monoclinic Pd2TeSeS2 (Pc); DFT-PBEsol; energy of mixing from PdSeS and PdTeS in the Pca21 structure 5.817 meV/atom